Simulation summary

According to DFT-HSE06, RbCs3S2 [P-4m2] has a lattice constant a of 5.713 angstrom and a cell length c of 8.078 angstrom.

At the DFT-r2SCAN level, Cu4IrHf [F-43m] shows a lattice constant a of 6.792 angstrom.

At the DFT-r2SCAN level, Cu(Ag) in AgZr3 [Pm-3n] (site fraction 1/8) shows a lattice constant a of 5.534 angstrom, a mean distance between the dopant and its 12 nearest neighbours of 3.061 angstrom and a relative change in volume per atom of -0.730 %.

According to DFT-r2SCAN, Si(As) (site 1 of 2) in Al2Ga2PAs3 [Fmm2] (site fraction 1/12) has a lattice constant a of 7.963 angstrom, a b lattice parameter of 7.908 angstrom, a cell length c of 11.28 angstrom, a mean distance between the dopant and its 4 nearest neighbours of 2.421 angstrom and a relative change in volume per atom of 0.039 %.

At the DFT-r2SCAN level, Sr2CaZn9 [C2/m] shows a lattice constant a of 9.706 angstrom, a b lattice parameter of 5.604 angstrom and a cell length c of 9.265 angstrom.

At the DFT-r2SCAN level, Co(Ir) in In9Ir2Ba [P6/mmm] (site fraction 1/4) shows a lattice constant a of 8.863 angstrom, a cell length c of 4.324 angstrom, a mean distance between the dopant and its 9 nearest neighbours of 2.741 angstrom and a relative change in volume per atom of -1.322 %.

At the DFT-PBEsol level, Pd6CrV [P4/mmm] shows a lattice constant a of 3.843 angstrom and a cell length c of 7.662 angstrom.

At the DFT-HSE06 level, SrReF6 [Fm-3m] shows a lattice constant a of 8.734 angstrom, a density ρ of 3.866 g/cm3, a mean NN distance of 2.010 angstrom and a shortest interatomic contact of 1.953 angstrom.